Computed values

Crystal & System & Functional & Remark & Result \\
\hline
aqueous cleavage of the Si-O bond of SiF3-OSi(CH3)3 (a cluster model of a silylated oxide or low-k film) by F⁻ & 1 M etchant, 3 more waters treated explicitly, associative channel & ωB97M-V/C-PCM//B3LYP-D4 & this method missed its lab check & Gibbs free energy of the first intermediate (adduct) relative to the separated reactants at 25 °C -15.6 kJ mol⁻¹; relative free energy of TS2 at 25 °C (Si-O bond formation, separated reactants taken as zero) -3.2 kJ mol⁻¹; free energy of intermediate 2 (an adduct) with respect to the isolated reactants at 25 °C -7.8 kJ mol⁻¹; G(TS3, 3 H transfers) − ΣG(isolated reactants) at 25 °C 32.4 kJ mol⁻¹; Int3 adduct free energy vs. free reactants (25 °C) -0.3 kJ mol⁻¹; ΔG(isolated reactants → Si–O cleavage TS4) at 25 °C 7.0 kJ mol⁻¹ \\
reaction of the F⁻ anion with SiF$_{3}$–SnH$_{3}$ (model compound for SiGeSn) that cleaves the Si–Sn linkage in water & 1 M etchant, 3 more waters treated explicitly, associative channel & ωB97M-V/C-PCM//B3LYP-D4 & this method missed its lab check & Gibbs free energy of the first intermediate (adduct) relative to the separated reactants at 25 °C -29.6 kJ mol⁻¹; relative free energy of TS2 at 25 °C (Si-O bond formation, separated reactants taken as zero) -20.8 kJ mol⁻¹; free energy of intermediate 2 (an adduct) with respect to the isolated reactants at 25 °C -31.1 kJ mol⁻¹; free energy of the third transition state (Si-Sn bond breaking) with respect to the isolated reactants at 25 °C -19.6 kJ mol⁻¹; ΔG(INT3) vs. separated reactants (bond broken, new group on the center, 25 °C) -37.1 kJ mol⁻¹; ΔG(TS4) vs. separated reactants (2 H transfers, 25 °C) -29.3 kJ mol⁻¹ \\